Simulation summary

An O atom (bonded to 1 In and 2 Zn; to 1 In and 3 Zn without the defect; 3.81 Å from the defect) at interstitial H (charge -1; as H on metal; nearest metals In at 1.9 Å, In at 2.1 Å, Ga at 3.1 Å, Zn at 3.3 Å and Zn at 3.5 Å) in a-InGaZnO$_{4}$ (low density, 5.24 g/cc) was studied in HSE06 on r2SCAN geometries (remark: such values missed their lab check; a learned potential made the glass; usually not the lowest form at this charge), where its ¹⁷O C_Q equals 2.66 MHz.